First-principles data

CaRu(PO4)2 (C2/m) by r²SCAN -> mean spins with what they induce (Ru) 2 μB
CsMn(CO3)2 (P-1) by r²SCAN+U -> mean spins with what they induce (Mn) 4 μB